β-Si3N4(0001) with mixed OH/NH termination (6.0 and 6.0 groups per nm², respectively), reaction O-H* + HfCp2Me2 → O-Hf(C5H5)2Me* + CH4 (HfCp2Me2 = bis(cyclopentadienyl)dimethylhafnium), in-plane cell area 1.50 nm²; r²SCAN+rVV10 (remark: the slab has a lower form); r(Hf–O) for the bond formed, product structure 2.03 angstrom
monoclinic HfO2 (P21/c), Ti on Hf's site next to interstitial H, charge 0, spin 1/2, about C1 symmetry, nucleus: Hf with 7 O at 2.04 to 2.24 Å, 3.51 Å from the atom with the most spin; r²SCAN on HSE06 geometries; ∫(ρ↑ − ρ↓) dV over the atom's Voronoi cell 0.002 electrons
adsorbate-free Si(001)-(2×1), reaction SiH2Cl2(g) → SiHCl2* + H* (dissociative adsorption; SiHCl2 goes to the Ge atom and H to the Si atom) at the two atoms of one dimer (bare Si and bare Ge), in-plane supercell area 2.36 nm²; transition-state theory on HSE06-D3(BJ)//r²SCAN+rVV10 (remark: r2SCAN+rVV10 missed its lab check on barriers); log10(k/s⁻¹) from the adsorbed state at 800 °C 10.0; log10(k/s⁻¹) from the adsorbed state at 1000 °C 10.2
Ir(C2H4)2Cp adsorbed on Ir(211); detailed balance with unit sticking on optB88-vdW//rev-vdW-DF2 (remark: the same calculation in rev-vdW-DF2 missed its lab check on binding energies; some starts fell apart, so it may be short-lived); log10(k_des/s⁻¹) at 200 °C -17.7; log10(k_des/s⁻¹) at 300 °C -11.1; log10(k_des/s⁻¹) at 400 °C -6.5
cyclo[C(O)CCHCHCHCCH2CH2] adsorbed on Rh(211); r²SCAN+rVV10//rev-vdW-DF2 (remark: the same calculation in rev-vdW-DF2 missed its lab check; the slab's lower magnetic state isn't used); formation energy referenced to gas-phase H2O, CH4 and H2 7.91 eV
gas-phase dissociation SbH2(OMe) → SbH(OMe) + H; PBE0-D3(BJ)//ωB97X-D3(BJ) (remark: not checked against measurements); energy required to break the bond at T = 0 K 2.65 eV
diamond cubic Si (Fd-3m), pair made of the carbon interstitial and nitrogen at a substitutional site (C_i–N_Si), lowest-energy configuration for each charge state; r2SCAN meta-GGA; Ω_rel for q = -1 with EF at the valence-band maximum -22.7 Å^3; ΔV_rel (q = -1, EF = EC) -19.8 Å^3; lower bound over defect orientations of the formation energy change per unit tensile biaxial strain in the (001) plane, charge -1, Fermi level at VBM 81 meV/%; maximum dE_f/dε over defect orientations for biaxial tensile strain in the (001) plane, q = -1, EF at the VBM 345 meV/%; strain sensitivity of the defect formation energy under [110] uniaxial tensile stress, signed minimum over orientations (q = -1, Fermi level at VBM) 19 meV/%; maximum strain derivative of the defect formation energy over orientations, uniaxial tension along [110], charge state -1, Fermi level at the VBM 214 meV/%
amorphous 2:3:1 indium-gallium-zinc oxide, O atom (neighbours Ga at 1.85 Å (which has 4 O), Zn at 1.92 Å (4 O), In at 2.08 Å (4 O); 3.16 Å from the defect) at an O vacancy holding one H (charge 0; as H on metal; the missing O was bonded to 1 In and 2 Ga; nearest metals Ga at 1.9 Å, In at 1.9 Å, Ga at 2.1 Å, Ga at 3.1 Å and Ga at 3.6 Å); LAK on r²SCAN geometries (remark: not checked against measurements; a learned potential made the glass; this form is never the stable one in HSE06); isotropic hyperfine interaction constant of the ¹⁷O nucleus -58.1 MHz; principal ¹⁷O HFCC (smallest in magnitude) -49.6 MHz; principal value of A(¹⁷O) with the second-largest magnitude -49.7 MHz; principal ¹⁷O hyperfine coupling constant of largest magnitude -74.9 MHz
single Ru atom adsorbed on clean AlN(10-10); rev-vdW-DF2 (remark: the same calculation in r2SCAN+rVV10 missed its lab check on barriers; assumes that the spin changes freely along the path; functionals disagree on its spin); surface migration energy by the hopping mechanism, easiest direction 0.650 eV; surface migration energy by the hopping mechanism, second easiest direction 1.464 eV
breaking of the Ge-Si bond in a cluster model of SiGe, GeH(SiH3)(OH)-SiH3, on reaction with OH⁻ in the aqueous phase, microsolvated by 3 extra waters, 1 mol/L etchant, associative route; LC-ωPBE-D3(BJ)/SMD//B3LYP-D4 (remark: this method missed its lab check); product-complex free energy at 25 °C, referenced to the free reactants 0.1 kJ/mol
4H-SiC, titanium interstitial (Ti_i), 4H polytype, charge 0, spin 1, about Cs symmetry, nucleus: Ti with 6 C at 2.13 to 2.36 Å and 6 Si at 2.20 to 2.46 Å, part of the defect and with the most spin; PBEsol on HSE06 geometries (remark: transition-metal guests' couplings missed their lab check; the ground state is unsure; much of the isotropic part may be the PAW potential's error; the orbital term is left out, and may be large); isotropic hyperfine parameter a for ⁴⁷Ti 13.1 MHz
a free-standing (010) film of 6 cation layers cut from monoclinic (P21/c) ZrO2, with 1 H2O taken up on each face per 27 Å² cell; r²SCAN+rVV10 (remark: not checked against measurements; sensitive to the arrangement of H); magnitude of the vacuum potential step across the slab 0.27 eV; ionization energy shift with respect to the bare film (referenced to the bulk band edge, average of both faces) -1.11 eV
gas-phase dissociative ionization e⁻ + AgCl(CNMe) → Ag(CNMe)⁺ + Cl + 2 e⁻, CNMe: methyl isocyanide; PBE0-D3(BJ)//ωB97X-D3(BJ) (remark: not checked against measurements); thermochemical threshold at 0 K 9.98 eV
antipolar o-ZrO2 (Pbca) with 6.25% Al cation substitution compensated by 1.56% vacancies on the O sublattice, polar-phase (111) in-plane lattice, ε∥ = -1%, this phase in its lowest-energy epitaxial orientation, single quasirandom Zr30Al2O63 supercell; r²SCAN+rVV10; effective coordination number (ECN) of Al 4.8; average length of bonds to Al 1.900 angstrom; effective coordination number (ECN) of Zr 6.7; average length of bonds to Zr 2.142 angstrom; effective coordination number (ECN) of O 3.3; average length of bonds to O 2.121 angstrom
planar-constrained hexagonal h-GaN with 16.7% of the cations replaced by Sc, lattice-matched in plane to wurtzite (0001), biaxially strained by 0%, one SQS supercell (Ga40Sc8N48); r2SCAN meta-GGA (remark: not checked against measurements); a-axis lattice parameter 3.242 angstrom; c-axis lattice parameter 5.004 angstrom
single Mo adatom on W(110) with Zr in a quarter of its top layer; r²SCAN+rVV10 (remark: the added element's arrangement is assumed); nearest-neighbour distance to W at the saddle point for the most facile hop 2.32 angstrom; elevation above the unadsorbed surface's outermost atom at the activated state of the easiest hop 1.82 angstrom; net Bader charge at the saddle point of the lowest-energy hopping path -0.10 e; magnitude of the adatom's Hirshfeld spin moment at the transition state of the lowest-barrier hop 2.50 μB